Simulation summary

free-standing monolayer PdS2 (pentagonal) / dielectric-dependent range-separated hybrid r2SCAN / calculated Eg 2.76 eV
Cu at the Σ7 (321)[-111] symmetric tilt grain boundary in bcc Mo, substituting for Mo, 5.38 solute atoms per nm² / r2SCAN + Landauer transport (remark: this method missed its lab check on pure metals' clean boundaries; may not be converged) / solute-induced increase in specific grain boundary resistance 0.257 fΩ m² / RA product 1.02 fΩ m² / mean electron reflection probability 54.9 % / ballistic Landauer conductance per unit area 0.5368 ×10¹⁵ S/m²